| compound | space group | case | theory | volume [Å³/atom] |
|---|---|---|---|---|
| Ti₄InAlC₂ | P-6m2, no. 187 | biaxial ε_∥ = -1.5%, (0001) plane | DFT (PBEsol) | 14 |
| RuCoNi₂Si₈ | Cmmm, no. 65 | at p = 12 GPa | PET-OMAD-S (machine-learned potential) | 12 |
| In₂PSb | P-4m2, no. 115 | - | PBEsol+D3(BJ)-ATM | 29 |
| Sn2SSe | R-3m | - | DFT (PBEsol) | 25 |
| MgPbC₂N₄ | C2/m, no. 12 | - | DFT (PBE) | 14 |
| GaAlBN3 | P3m1 | - | PET-OMat-S (machine-learned potential) | 9 |
| VReS3Te | P3m1 | - | PBE+D3(BJ) | 19 |
| KNaAl2Te4 | I422 | - | DFT (r2SCAN) | 31 |